Relaxed structures from a DFT study of Sb on Mg's site in MgZnSe2 (P-4m2)

They can include metastable forms and reference structures, such as a clean host or a free molecule. Learned potentials proposed many of the starting structures, and made any amorphous part.

A periodic cell (Mg11SbSe24Zn12, charge +3), relaxed in r2SCAN+rVV10:
48
Lattice="-4.0806 -8.1612 -5.8158 4.0806 -8.1612 5.8158 -8.1612 4.0806 5.8158" pbc="T T T"
Zn -6.274 -6.166 -2.833
Se -6.128 -4.1 -1.57
Se -2.082 -4.137 -1.554
Se -2.081 -12.192 -1.53
Se -6.104 -8.175 -1.521
Se -2.041 -8.164 -1.489
Mg -4.127 -12.19 -0.002
Mg -4.085 -8.175 0.044
Mg -4.114 -4.132 -0.003
Mg -8.064 -4.098 0.073
Se -0.01 -14.305 1.518
Se -8.125 -6.149 1.519
Se -4.074 -6.134 1.532
Se -4.108 -2.065 1.483
Se -8.132 -2.025 1.493
Se -0.003 -2.028 1.515
Se -4.094 -10.212 1.574
Se -0.009 -10.204 1.563
Se 0.011 -6.116 1.551
Zn -6.146 -10.023 2.845
Zn -2.055 -10.185 2.931
Zn -6.086 -6.096 2.917
Zn -2.055 -6.113 2.894
Zn -6.116 -2.075 2.905
Zn -10.038 -6.063 2.968
Zn -10.037 -2.108 2.956
Zn -2.216 -2.016 2.963
Se -2.023 -4.061 4.238
Se -6.125 -12.239 4.289
Se 2.041 -8.162 4.278
Se -6.105 -8.126 4.316
Se -1.992 -8.144 4.269
Se -6.126 -4.078 4.287
Se -6.106 -0.034 4.29
Mg -8.169 -8.064 5.744
Mg -8.171 -0.101 5.727
Mg -4.035 -8.146 5.786
Mg -8.127 -4.082 5.837
Mg -4.068 -4.07 5.759
Mg -4.07 -0.018 5.813
Mg -0.082 -8.143 5.904
Se -4.077 -6.1 7.314
Se -0.046 -6.069 7.349
Se -4.071 -2.06 7.334
Zn -6.093 -6.282 8.623
Zn -6.088 -1.877 8.635
Zn -2.091 -6.271 8.666
Sb -4.082 -4.089 11.616

A periodic cell (Mg11SbSe24Zn12, charge +1), relaxed in r2SCAN+rVV10 with forces of up to 0.16 eV/Å left:
48
Lattice="-4.0806 -8.1612 -5.8158 4.0806 -8.1612 5.8158 -8.1612 4.0806 5.8158" pbc="T T T"
Zn -6.197 -6.088 -2.826
Se -2.034 -12.252 -1.506
Se -6.114 -8.148 -1.515
Se -2.034 -8.144 -1.519
Se -6.119 -4.04 -1.498
Se -2.033 -4.04 -1.492
Sb 0.011 -16.29 0.017
Mg -8.154 -8.153 0.003
Mg -4.07 -8.142 0.004
Mg -4.081 -4.078 0.02
Mg -8.116 -4.064 0.053
Se -4.057 -10.19 1.504
Se -0.022 -10.168 1.53
Se -8.164 -6.12 1.533
Se -4.086 -6.114 1.53
Se -0.021 -6.111 1.526
Se -8.162 -2.015 1.539
Se -4.086 -2.035 1.532
Se -0.004 -14.069 1.691
Se -0.007 -2.187 1.667
Zn -6.102 -10.128 2.836
Zn -2.052 -10.182 2.919
Zn -6.116 -6.113 2.91
Zn -2.058 -6.11 2.909
Zn -6.118 -2.045 2.917
Zn -10.134 -6.119 2.976
Zn -10.129 -2.006 2.981
Zn -2.122 -2.044 2.979
Se -5.954 -12.239 4.15
Se 1.897 -8.157 4.157
Se -6.122 -8.159 4.283
Se -2.059 -8.147 4.284
Se -6.126 -4.078 4.287
Se -2.051 -4.092 4.309
Se -6.106 0.002 4.29
Mg -4.086 -8.157 5.805
Mg -0.057 -8.171 5.829
Mg -8.152 -8.081 5.796
Mg -8.152 -4.06 5.818
Mg -4.095 -4.082 5.811
Mg -0.007 -4.072 5.814
Mg -8.142 -0.035 5.794
Se -4.077 -6.122 7.334
Se 0.023 -6.125 7.32
Se -4.081 -2.038 7.331
Zn -6.127 -6.184 8.655
Zn -2.023 -6.194 8.659
Zn -6.129 -1.962 8.658

A periodic cell (Mg11SbSe24Zn12, charge -1), relaxed in r2SCAN+rVV10 with forces of up to 0.21 eV/Å left:
48
Lattice="-4.0806 -8.1612 -5.8158 4.0806 -8.1612 5.8158 -8.1612 4.0806 5.8158" pbc="T T T"
Zn -6.278 -6.016 -2.787
Se -2.001 -12.344 -1.497
Se -6.125 -8.138 -1.517
Se -1.984 -8.146 -1.503
Se -6.281 -4.017 -1.363
Se -2.034 -3.984 -1.442
Mg 0.025 -8.157 0.034
Mg -8.161 -8.132 -0.006
Mg -4.048 -8.118 -0.041
Mg -4.131 -4.067 -0.004
Mg -8.502 -4.057 0.172
Sb -11.475 -3.945 0.441
Se -4.054 -10.171 1.428
Se -0.082 -10.227 1.48
Se -4.072 -6.113 1.528
Se -0.021 -6.077 1.474
Se -4.06 -2.028 1.531
Se -8.113 -6.159 1.582
Se -8.111 -1.978 1.599
Se 0.063 -2.17 1.748
Se -0.021 -13.964 1.914
Zn -6.141 -10.191 2.743
Zn -2.09 -10.255 2.923
Zn 1.942 -10.189 2.86
Zn -6.082 -6.156 2.944
Zn 1.989 -6.207 2.891
Zn -2.02 -6.126 2.888
Zn -6.069 -2.019 2.934
Zn -10.09 -6.171 3.027
Zn -10.105 -1.966 3.025
Zn -2.076 -2.04 2.951
Se -5.871 -12.305 3.862
Se -2.031 -8.173 4.249
Se 2.048 -8.213 4.163
Se -6.119 -8.245 4.272
Se -6.11 -4.089 4.292
Se -2.04 -4.104 4.304
Se -6.111 0.046 4.28
Mg 0.091 -8.22 5.686
Mg -8.147 -8.213 5.828
Mg -4.057 -8.217 5.764
Mg -4.078 -4.106 5.819
Mg 0.025 -4.107 5.805
Mg -8.142 0.073 5.812
Se 0.032 -6.203 7.241
Se -4.164 -6.186 7.253
Se -4.133 -2.03 7.271
Zn -2.082 -6.224 8.511

A periodic cell (Mg11SbSe24Zn12, atomic moments summing to 0.5 μB), relaxed in r2SCAN+rVV10:
48
Lattice="-4.0806 -8.1612 -5.8158 4.0806 -8.1612 5.8158 -8.1612 4.0806 5.8158" pbc="T T T"
Zn -2.015 -10.24 -2.841
Zn -6.274 -6.057 -2.836
Zn -2.02 -6.033 -2.834
Se -2.022 -12.286 -1.503
Se -6.155 -8.137 -1.531
Se -2.042 -8.137 -1.55
Se -6.178 -4.027 -1.472
Se -2.047 -4.008 -1.47
Mg -0.02 -8.151 0.001
Mg -4.083 -8.118 -0.046
Mg -8.274 -4.061 0.003
Mg -4.112 -4.071 0.008
Sb -11.584 -4.047 0.416
Se -4.044 -10.164 1.44
Se -0.003 -10.172 1.532
Se -8.196 -6.118 1.514
Se -4.095 -6.113 1.519
Se 0 -6.131 1.538
Se -8.215 -2.01 1.513
Se -4.13 -2.023 1.512
Se -0.068 -14.004 1.747
Se -0.066 -2.251 1.724
Zn -6.134 -10.137 2.729
Zn -2.053 -10.195 2.894
Zn 2.038 -10.146 2.925
Zn 2.043 -6.177 2.93
Zn -6.143 -6.117 2.884
Zn -2.051 -6.122 2.895
Zn -6.168 -2.039 2.878
Zn -2.187 -2.052 2.978
Se -5.926 -12.258 3.925
Se -6.134 -8.187 4.231
Se -6.156 0.014 4.248
Se -2.013 -8.16 4.271
Se 2.171 -8.166 4.306
Se -6.162 -4.077 4.258
Se -2.081 -4.106 4.311
Mg -4.081 -8.182 5.744
Mg 0.092 -8.196 5.723
Mg -8.144 -8.099 5.792
Mg -4.132 -4.094 5.797
Mg -0.006 -4.08 5.792
Mg -8.161 -0.036 5.808
Mg -4.126 0.024 5.784
Se 0.006 -6.165 7.248
Se -4.144 -6.159 7.269
Se -4.133 -2.025 7.27
Zn -2.071 -6.216 8.545

A periodic cell (Mg11SbSe24Zn12, charge +2, atomic moments summing to 0.7 μB), relaxed in r2SCAN+rVV10:
48
Lattice="-4.0806 -8.1612 -5.8158 4.0806 -8.1612 5.8158 -8.1612 4.0806 5.8158" pbc="T T T"
Zn -6.225 -6.143 -2.85
Se -2.064 -12.223 -1.521
Se -6.112 -8.172 -1.522
Se -2.037 -8.163 -1.502
Se -6.125 -4.083 -1.545
Se -2.063 -4.098 -1.531
Mg -4.08 -8.164 0.019
Mg -4.101 -4.111 0.001
Mg -8.093 -4.089 0.058
Se -4.079 -10.204 1.539
Se -0.011 -10.197 1.54
Se -8.136 -6.14 1.52
Se -4.082 -6.129 1.524
Se -0.001 -6.121 1.537
Se -4.1 -2.057 1.499
Se -8.143 -2.025 1.509
Se -0.002 -14.207 1.593
Se 0.003 -2.117 1.584
Zn -2.05 -10.189 2.918
Zn -6.127 -10.081 2.854
Zn -6.099 -6.106 2.914
Zn -2.057 -6.117 2.894
Zn -6.118 -2.065 2.909
Zn -2.154 -2.036 2.946
Zn -10.087 -6.095 2.957
Zn -10.089 -2.069 2.956
Se -6.032 -12.24 4.215
Se 1.956 -8.163 4.209
Se -2.025 -8.15 4.274
Se -6.113 -8.139 4.305
Se -6.126 -4.082 4.289
Se -2.037 -4.079 4.267
Se -6.109 -0.024 4.29
Mg -4.059 -8.156 5.795
Mg -8.164 -8.09 5.768
Mg -8.139 -4.079 5.824
Mg -4.081 -4.075 5.783
Mg -0.031 -4.051 5.813
Mg -8.16 -0.073 5.757
Mg -4.074 -0.009 5.812
Mg -0.067 -8.16 5.864
Se -4.077 -6.113 7.316
Se -0.02 -6.097 7.333
Se -4.073 -2.05 7.328
Zn -6.106 -6.225 8.646
Zn -2.065 -6.23 8.674
Zn -6.103 -1.935 8.655
Sb -4.076 -4.081 11.618

A periodic cell (Mg11SbSe24Zn12, charge +3), relaxed in r2SCAN+rVV10 with forces of up to 0.29 eV/Å left:
48
Lattice="-4.0806 -8.1612 -5.8158 4.0806 -8.1612 5.8158 -8.1612 4.0806 5.8158" pbc="T T T"
Zn -6.272 -6.148 -2.815
Se -6.134 -4.083 -1.552
Se -2.083 -12.179 -1.521
Se -6.101 -8.16 -1.505
Se -2.037 -8.159 -1.479
Se -2.08 -4.133 -1.545
Mg -4.125 -12.165 0.012
Mg -8.15 -8.136 0.008
Mg -4.112 -4.099 0.005
Mg -4.079 -8.148 0.053
Mg -8.074 -4.061 0.088
Se 0.003 -14.313 1.521
Se -8.098 -6.112 1.532
Se -4.067 -6.104 1.534
Se -8.128 -1.988 1.504
Se -4.109 -2.037 1.492
Se 0.007 -2.034 1.523
Se -4.087 -10.185 1.586
Se -0.005 -10.198 1.566
Se 0.016 -6.108 1.552
Zn -6.138 -9.948 2.848
Zn -2.045 -10.17 2.943
Zn -2.048 -6.1 2.896
Zn -6.061 -6.043 2.938
Zn -6.113 -2.023 2.92
Zn -10.006 -6.061 2.984
Zn -10.034 -2.105 2.964
Zn -2.215 -2.001 2.971
Se -2.015 -4.044 4.243
Se -6.121 -12.179 4.316
Se 2.048 -8.156 4.276
Se -6.102 -8.076 4.338
Se -1.982 -8.126 4.279
Se -6.115 -4.03 4.304
Se -6.101 0.016 4.298
Mg -8.167 -0.093 5.726
Sb -8.146 -12.246 5.803
Mg -8.172 -8.076 5.762
Mg -4.027 -8.112 5.798
Mg -8.123 -4.08 5.842
Mg -4.058 -4.032 5.773
Mg -0.062 -8.116 5.909
Se -4.071 -6.065 7.324
Se -4.063 -2.02 7.341
Se -0.044 -6.043 7.363
Zn -6.089 -6.288 8.623
Zn -6.09 -1.855 8.63
Zn -2.086 -6.204 8.691

A periodic cell (Mg11SbSe24Zn12, charge -1), relaxed in r2SCAN+rVV10 with forces of up to 0.14 eV/Å left:
48
Lattice="-4.0806 -8.1612 -5.8158 4.0806 -8.1612 5.8158 -8.1612 4.0806 5.8158" pbc="T T T"
Zn -6.255 -6.954 -3.51
Se -6.169 -4.109 -1.572
Se -2.017 -12.236 -1.494
Se -2.033 -8.055 -1.52
Se -2.053 -3.923 -1.455
Se -6.18 -8.211 -1.438
Mg -8.175 -3.963 -0.099
Mg -4.08 -12.18 0.004
Mg -4.082 -8.055 -0.018
Mg -0.011 -8.086 0.015
Mg -8.231 -8.046 0.03
Mg -4.203 -3.978 -0.049
Mg -0.011 -3.961 0.009
Sb -0.643 0.098 0.478
Se -4.072 -10.111 1.459
Se -0.08 -10.144 1.467
Se -8.186 -5.992 1.525
Se -4.1 -6.02 1.501
Se -0.07 -6.022 1.482
Se -8.133 -1.958 1.523
Se -4.087 -1.986 1.556
Se 0.069 -13.896 1.8
Se -0.035 -2.223 1.858
Zn 1.954 -10.185 2.822
Zn -2.086 -10.261 2.949
Zn -6.087 -10.174 2.853
Zn -2.082 -6.138 2.904
Zn -6.129 -6.03 2.884
Zn -6.122 -1.95 2.91
Zn -10.121 -6.065 3.011
Zn -10.075 -1.891 2.971
Zn -2.158 -2.135 3.094
Se 1.716 -8.086 4.029
Se -6.13 -12.107 4.246
Se -6.114 -8.085 4.22
Se -2.105 -8.167 4.259
Se -6.145 -3.997 4.293
Se -6.157 0.101 4.295
Se -2.105 -4.179 4.388
Mg -8.103 -8.105 5.78
Mg -4.113 -8.094 5.795
Mg -0.072 -8.102 5.819
Mg -4.152 -4.036 5.87
Se -0.176 -6.055 7.3
Se -4.107 -1.952 7.318
Se -4.143 -6.085 7.351
Zn -6.168 -1.926 8.626
Zn -2.115 -5.957 8.783

A periodic cell (Mg11SbSe24Zn12, charge -1), relaxed in r2SCAN+rVV10 with forces of up to 0.11 eV/Å left:
48
Lattice="-4.0806 -8.1612 -5.8158 4.0806 -8.1612 5.8158 -8.1612 4.0806 5.8158" pbc="T T T"
Zn -6.348 -6.003 -2.839
Se -6.138 -8.112 -1.554
Se -1.993 -4.157 -1.598
Se -2.029 -12.381 -1.527
Se -1.989 -8.249 -1.502
Se -6.233 -3.981 -1.431
Mg -4.071 -8.108 -0.062
Mg -4.03 -4.061 -0.125
Mg -0.025 -12.184 -0.016
Mg -8.157 -8.129 -0.01
Mg -8.316 -4.011 0.079
Sb -11.608 -3.76 0.457
Se -4.082 -10.164 1.436
Se -0.066 -10.118 1.452
Se -8.152 -6.116 1.537
Se -4.083 -6.081 1.473
Se 0.004 -6.008 1.456
Se -4.019 -2.033 1.459
Se -8 -1.945 1.508
Se 0.069 -2.072 1.642
Se -0.126 -13.755 1.945
Zn -10.148 -2.602 2.455
Zn -6.137 -10.193 2.789
Zn -2.026 -6.086 2.828
Zn 1.932 -10.282 2.907
Zn -2.071 -10.196 2.877
Zn 2.006 -6.264 2.873
Zn -6.098 -6.124 2.881
Zn -6.001 -2.009 2.889
Zn -2.056 -2.001 2.892
Zn -10.123 -6.245 3.007
Se -5.911 -12.306 3.976
Se 2.053 -8.26 4.172
Se -2.041 -8.116 4.207
Se -6.09 -4.066 4.248
Se -2.032 -4.059 4.248
Se -6.142 -8.199 4.254
Se -6.09 0.032 4.265
Mg 0.067 -8.197 5.663
Mg -4.063 -8.147 5.732
Mg -8.189 0.119 5.719
Mg -4.06 -4.084 5.782
Mg 0.004 -4.084 5.785
Mg -8.113 -3.987 5.804
Se -0.043 -6.176 7.223
Se -4.166 -6.139 7.252
Se -4.11 -2.031 7.274
Zn -2.11 -6.222 8.538

A periodic cell (Mg23SbSe48Zn24, charge +1), relaxed in r2SCAN+rVV10:
96
Lattice="0 8.1612 11.6317 8.1612 -12.2419 0 8.1612 12.2419 0" pbc="T T T"
Sb 8.161 -12.223 0.012
Mg 4.091 -4.083 0.003
Mg 8.165 -4.057 0.002
Mg 12.239 -4.082 0
Mg 4.136 0.003 0.027
Mg 8.163 0.004 0.001
Mg 12.187 0.001 0.021
Se 8.165 -6.087 1.536
Se 4.088 -2.042 1.53
Se 8.165 -2.027 1.529
Se 12.242 -2.042 1.527
Se 8.164 2.037 1.52
Se 12.242 2.048 1.523
Se 4.088 2.05 1.526
Se 4.087 6.123 1.523
Se 8.165 6.099 1.528
Se 12.243 6.122 1.524
Se 8.168 -10.013 1.67
Se 8.168 10.05 1.651
Zn 6.117 -6.109 2.902
Zn 10.212 -6.105 2.901
Zn 6.134 -2.036 2.916
Zn 10.195 -2.034 2.914
Zn 6.136 2.04 2.908
Zn 10.193 2.042 2.905
Zn 6.122 6.112 2.903
Zn 10.206 6.111 2.903
Zn 2.124 2.075 2.981
Zn 14.208 2.076 2.977
Zn 6.049 10.187 2.981
Zn 10.28 10.187 2.983
Se 6.12 -4.075 4.288
Se 10.208 -4.073 4.288
Se 2.037 0.01 4.299
Se 6.119 0.005 4.287
Se 10.208 0.006 4.285
Se 14.29 0.011 4.296
Se 2.063 4.118 4.319
Se 6.133 4.076 4.282
Se 10.195 4.076 4.282
Se 14.268 4.116 4.319
Se 6.117 8.138 4.311
Se 10.208 8.137 4.311
Mg 8.163 -4.076 5.795
Mg 4.085 0.02 5.81
Mg 8.164 0.018 5.798
Mg 12.241 0.019 5.809
Mg 0.004 4.077 5.814
Mg 4.114 4.076 5.819
Mg 8.164 4.078 5.815
Mg 12.214 4.076 5.817
Mg 4.072 8.158 5.821
Mg 8.162 8.156 5.83
Mg 12.254 8.158 5.818
Mg 8.162 12.248 5.832
Se 8.165 -6.116 7.327
Se 8.164 -2.032 7.318
Se 4.086 2.044 7.345
Se 8.164 2.039 7.34
Se 12.243 2.044 7.345
Se 4.112 6.113 7.334
Se 8.165 6.113 7.344
Se 12.219 6.115 7.329
Se 4.104 10.216 7.318
Se 8.163 10.203 7.338
Se 12.223 10.216 7.315
Se 8.164 14.29 7.345
Zn 6.11 -1.957 8.646
Zn 10.216 -1.957 8.648
Zn 14.268 6.04 8.65
Zn 6.127 2.051 8.715
Zn 10.201 2.052 8.715
Zn 2.061 6.038 8.651
Zn 6.139 6.114 8.737
Zn 10.193 6.115 8.732
Zn 6.129 10.207 8.723
Zn 10.198 10.207 8.72
Zn 6.12 14.272 8.716
Zn 10.206 14.272 8.716
Se 2.181 8.163 9.973
Se 14.142 8.161 9.968
Se 6.121 0.006 10.104
Se 10.209 0.008 10.104
Se 2.052 4.073 10.106
Se 6.126 4.078 10.112
Se 10.203 4.079 10.111
Se 14.281 4.074 10.104
Se 6.135 8.165 10.1
Se 10.188 8.165 10.097
Se 6.124 12.241 10.104
Se 10.204 12.241 10.103
Mg 8.165 0.08 11.606
Mg 4.09 12.249 11.629
Mg 8.164 12.229 11.625
Mg 12.238 12.25 11.627
Mg 8.166 16.259 11.604

A periodic cell (Mg23SbSe48Zn24, charge -1), relaxed in r2SCAN+rVV10:
96
Lattice="0 8.1612 11.6317 8.1612 -12.2419 0 8.1612 12.2419 0" pbc="T T T"
Mg 4.044 -4.092 0.005
Mg 8.127 -4.063 0.024
Mg 12.222 -4.075 0.003
Mg 4.049 4.089 0.002
Mg 3.725 0.004 0.159
Sb 0.71 0.095 0.416
Se 8.129 -6.093 1.546
Se 8.157 -2.025 1.541
Se 12.228 -2.023 1.511
Se 8.166 2.043 1.507
Se 12.223 2.015 1.496
Se 4.047 6.13 1.531
Se 8.141 6.12 1.499
Se 12.204 6.103 1.528
Se 4.096 -2.097 1.574
Se 4.114 2.102 1.575
Se 8.181 10.007 1.701
Se 8.171 -9.869 1.819
Zn 6.079 -6.117 2.926
Zn 10.175 -6.115 2.936
Zn 6.13 -2.05 2.932
Zn 10.203 -2.03 2.902
Zn 10.194 2.031 2.884
Zn 6.155 2.067 2.904
Zn 14.195 2.072 2.945
Zn 6.105 6.134 2.89
Zn 10.164 6.11 2.916
Zn 6.066 10.19 2.931
Zn 2.122 2.084 2.997
Zn 10.257 10.16 2.989
Se 6.099 -4.086 4.316
Se 10.181 -4.062 4.299
Se 2.03 -0.001 4.321
Se 6.104 0.018 4.281
Se 10.187 0.01 4.285
Se 14.284 0.008 4.278
Se 6.154 4.098 4.283
Se 10.146 4.058 4.28
Se 14.186 4.105 4.339
Se 6.086 8.145 4.31
Se 2.076 4.143 4.384
Se 10.191 8.097 4.357
Mg 8.143 -4.09 5.829
Mg 4.073 0.001 5.818
Mg 8.137 0.027 5.797
Mg 12.242 0.032 5.785
Mg 16.278 4.041 5.781
Mg 4.143 4.051 5.822
Mg 12.149 4.061 5.836
Mg 4.05 8.147 5.834
Mg 8.127 8.138 5.841
Mg 8.146 12.212 5.84
Mg 8.144 4.103 5.859
Mg 12.229 8.128 5.854
Se 8.056 -6.172 7.281
Se 8.076 -2.01 7.291
Se 4.113 6.073 7.306
Se 12.137 6.08 7.336
Se 4.095 10.242 7.278
Se 12.177 10.205 7.312
Se 8.136 14.264 7.344
Se 4.077 2.025 7.357
Se 8.141 2.045 7.356
Se 12.207 2.029 7.36
Se 8.09 6.125 7.401
Se 8.097 10.174 7.37
Zn 1.978 6.027 8.54
Zn 10.154 -1.997 8.575
Zn 6.041 -2.142 8.719
Zn 14.177 6.157 8.706
Zn 10.162 10.171 8.715
Zn 6.097 14.275 8.735
Zn 10.183 14.27 8.726
Zn 6.105 2.022 8.751
Zn 10.171 2.026 8.752
Zn 10.142 6.127 8.753
Zn 6.051 6.171 8.816
Zn 6.053 10.137 8.773
Se 2.236 8.127 9.704
Se 14.247 8.12 10.038
Se 6.095 -0.042 10.089
Se 10.168 -0.039 10.098
Se 2.018 4.088 10.076
Se 6.092 4.07 10.127
Se 10.166 4.07 10.128
Se 14.242 4.081 10.087
Se 10.138 8.158 10.131
Se 6.086 12.229 10.105
Se 10.18 12.225 10.097
Se 5.958 8.168 10.24
Mg 12.273 8.152 11.547
Mg 8.12 0.034 11.619
Mg 8.079 8.161 11.625
Mg 8.134 12.239 11.616
Mg 12.226 12.23 11.622
Mg 8.128 16.325 11.586

A periodic cell (Mg23SbSe48Zn24, atomic moments summing to 0.5 μB), relaxed in r2SCAN+rVV10:
96
Lattice="0 8.1612 11.6317 8.1612 -12.2419 0 8.1612 12.2419 0" pbc="T T T"
Mg 8.152 -4.062 0.006
Mg 12.238 -4.084 0.001
Sb 0.642 0.009 0.431
Se 8.161 -6.09 1.535
Se 4.055 -2.051 1.521
Se 8.147 -2.024 1.524
Se 12.216 -2.032 1.512
Se 4.059 2.042 1.519
Se 8.149 2.038 1.514
Se 12.21 2.034 1.502
Se 4.079 6.117 1.52
Se 8.165 6.091 1.524
Se 12.227 6.122 1.518
Se 8.116 -9.925 1.73
Se 8.116 9.939 1.72
Zn 6.107 -6.108 2.895
Zn 10.207 -6.105 2.908
Zn 6.104 -2.035 2.892
Zn 10.184 -2.026 2.899
Zn 6.11 2.041 2.885
Zn 10.182 2.048 2.894
Zn 6.119 6.115 2.897
Zn 10.2 6.105 2.915
Zn 2.082 2.095 2.987
Zn 14.159 2.08 2.964
Zn 10.237 10.136 2.987
Zn 6.003 10.166 2.979
Se 6.111 -4.072 4.28
Se 10.197 -4.067 4.286
Se 2.026 -0.006 4.287
Se 6.09 0.007 4.269
Se 10.184 0.014 4.277
Se 14.283 0.009 4.277
Se 2.061 4.134 4.345
Se 6.142 4.07 4.269
Se 10.193 4.071 4.295
Se 14.235 4.122 4.327
Se 6.097 8.119 4.33
Se 10.224 8.102 4.351
Mg 8.153 -4.077 5.801
Mg 4.067 -0.014 5.817
Mg 8.131 0.022 5.785
Mg 12.236 0.039 5.782
Mg 4.127 4.05 5.805
Mg 8.159 4.08 5.82
Mg 16.3 4.07 5.806
Mg 4.054 8.145 5.836
Mg 8.153 8.144 5.834
Mg 8.154 12.234 5.824
Mg 12.207 4.103 5.853
Mg 12.269 8.144 5.854
Se 8.129 -6.13 7.307
Se 8.128 -2.016 7.296
Se 4.08 2.026 7.339
Se 8.154 2.04 7.341
Se 12.229 2.043 7.346
Se 4.133 6.074 7.308
Se 4.13 10.241 7.279
Se 8.165 10.194 7.344
Se 12.249 10.199 7.347
Se 8.152 14.278 7.339
Se 8.163 6.106 7.36
Se 12.243 6.123 7.381
Zn 10.207 -1.961 8.579
Zn 2.043 6.034 8.59
Zn 6.116 2.035 8.723
Zn 10.192 2.045 8.728
Zn 6.129 6.124 8.748
Zn 10.197 6.124 8.743
Zn 6.123 10.187 8.727
Zn 10.21 10.187 8.722
Zn 6.111 14.28 8.722
Zn 10.198 14.272 8.716
Zn 6.125 -2.096 8.75
Zn 14.286 6.176 8.762
Se 2.244 8.163 9.789
Se 6.108 -0.01 10.091
Se 10.197 -0.013 10.086
Se 2.031 4.082 10.086
Se 6.115 4.072 10.113
Se 10.191 4.077 10.119
Se 14.265 4.082 10.092
Se 6.126 8.162 10.128
Se 10.228 8.161 10.121
Se 14.396 8.165 10.147
Se 6.113 12.235 10.101
Se 10.198 12.236 10.097
Mg 8.146 0.071 11.589
Mg 4.066 4.075 11.624
Mg 4.034 8.157 11.619
Mg 8.176 8.166 11.623
Mg 12.321 8.16 11.589
Mg 4.072 12.241 11.624
Mg 8.157 12.229 11.618
Mg 12.238 12.246 11.623
Mg 8.141 16.258 11.588

A periodic cell (Mg23SbSe48Zn24, charge +2, atomic moments summing to 0.7 μB), relaxed in r2SCAN+rVV10:
96
Lattice="0 8.1612 11.6317 8.1612 -12.2419 0 8.1612 12.2419 0" pbc="T T T"
Mg 8.159 -4.074 0.002
Mg 8.16 0.003 0.003
Mg 4.099 4.097 -0.001
Mg 8.161 4.079 0.009
Mg 4.164 0.001 0.059
Mg 12.154 0.003 0.053
Se 8.161 -6.119 1.53
Se 4.108 -2.055 1.523
Se 12.217 -2.052 1.518
Se 8.162 -2.037 1.523
Se 8.162 2.039 1.526
Se 4.107 2.056 1.524
Se 12.218 2.055 1.523
Se 4.084 6.124 1.526
Se 8.162 6.123 1.535
Se 12.241 6.122 1.526
Se 8.162 -10.111 1.605
Se 8.164 10.12 1.596
Zn 6.115 -6.115 2.893
Zn 10.209 -6.113 2.891
Zn 6.15 -2.039 2.926
Zn 10.176 -2.039 2.924
Zn 6.15 2.044 2.931
Zn 10.176 2.042 2.929
Zn 6.116 6.112 2.903
Zn 10.207 6.11 2.901
Zn 2.167 2.035 2.98
Zn 14.156 2.033 2.982
Zn 5.998 10.2 2.973
Zn 10.328 10.199 2.98
Se 6.117 -4.087 4.284
Se 10.205 -4.086 4.282
Se 2.038 -0.003 4.31
Se 6.116 -0.001 4.292
Se 10.209 -0.002 4.291
Se 14.283 -0.005 4.31
Se 2.04 4.088 4.285
Se 6.121 4.087 4.291
Se 10.199 4.085 4.29
Se 14.282 4.087 4.287
Se 6.127 8.158 4.29
Se 10.192 8.155 4.291
Mg 8.161 -4.079 5.783
Mg 4.094 0.008 5.828
Mg 8.162 0.015 5.796
Mg 12.226 0.005 5.831
Mg 4.088 4.081 5.813
Mg 8.16 4.081 5.815
Mg 12.231 4.079 5.811
Mg 4.073 8.163 5.807
Mg 8.158 8.165 5.832
Mg 12.245 8.161 5.804
Mg 8.161 12.247 5.846
Mg 8.161 16.308 5.805
Se 8.162 -6.117 7.318
Se 8.165 -2.043 7.319
Se 4.079 2.047 7.338
Se 8.162 2.035 7.332
Se 12.245 2.046 7.338
Se 4.091 6.128 7.339
Se 8.161 6.118 7.34
Se 12.231 6.126 7.337
Se 4.093 10.194 7.345
Se 8.162 10.204 7.348
Se 12.229 10.196 7.339
Se 8.162 14.294 7.346
Zn 6.122 -1.92 8.638
Zn 2.042 5.998 8.646
Zn 14.279 5.996 8.642
Zn 10.203 -1.917 8.652
Zn 6.125 2.063 8.699
Zn 10.199 2.064 8.698
Zn 6.135 6.109 8.73
Zn 10.187 6.109 8.728
Zn 6.134 10.212 8.739
Zn 10.191 10.214 8.735
Zn 6.117 14.261 8.71
Zn 10.207 14.261 8.711
Se 2.132 8.159 10.03
Se 14.183 8.159 10.021
Se 6.105 0.018 10.102
Se 10.217 0.023 10.108
Se 2.057 4.063 10.11
Se 6.128 4.077 10.103
Se 10.192 4.078 10.103
Se 14.266 4.062 10.108
Se 6.124 8.16 10.096
Se 10.195 8.161 10.092
Se 6.129 12.244 10.109
Se 10.194 12.245 10.11
Sb 8.156 -4.075 11.623
Mg 8.159 0.079 11.572
Mg 4.103 4.066 11.628
Mg 12.218 4.067 11.626
Mg 12.224 12.258 11.629
Mg 8.16 16.245 11.574
